Simulation summary

We ran r2SCAN meta-GGA on orthorhombic Mn10Ge3Si3 (#38) and found that its formation energy per atom is -0.27 eV per atom. When orthorhombic mercury(II) metavanadate (#60) is calculated with r²SCAN+rVV10, the formation energy per atom is -2.08 eV per atom. When rhombohedral Cu3IrMg2 (#166) is calculated with r2SCAN meta-GGA, the formation energy per atom is -0.21 eV per atom. We ran r²SCAN+U on Na32Mn7SnO32 (P1) and found that its formation energy per atom is -1.74 eV per atom. When Chevrel-phase Mo3S4 is calculated with r2SCAN meta-GGA, the formation energy per atom is -0.79 eV per atom. When As2S3 (P21/c) is measured, the formation enthalpy is -96.2 kJ/mol (orpiment, 298.15 K). When monoclinic arsenic trisulfide (#14) is calculated with HSE06+D3, the formation energy per atom is -0.15 eV per atom. We ran r2SCAN meta-GGA on rhombohedral Zn4KP3 (#166) and found that its formation energy per atom is -0.41 eV per atom. When Hf5MoSi4 (P4/m) is calculated with r2SCAN meta-GGA, the formation energy per atom is -0.82 eV per atom. When orthorhombic In2PdCa (#63) is calculated with r2SCAN meta-GGA, the formation energy per atom is -0.71 eV per atom. When monoclinic BiCaO3 (#14) is calculated with r2SCAN meta-GGA, the formation energy per atom is -2.00 eV per atom. When Na2TeO4 (phase not stated) is measured, the formation enthalpy is -1270.7 kJ/mol (298 K). We ran r²SCAN+rVV10 on orthorhombic sodium tellurate (#60) and found that its formation energy per atom is -1.60 eV per atom. When monoclinic GaMg2PN4 (#7) is calculated with r2SCAN meta-GGA, the formation energy per atom is -1.01 eV per atom.